According to DFT-PBE, a neutral Te vacancy defect in Li3SrGaTe4 (P-43m, no. 215) (vs. pure elements, 36 atoms/cell) has a defect formation energy of 1.4 eV.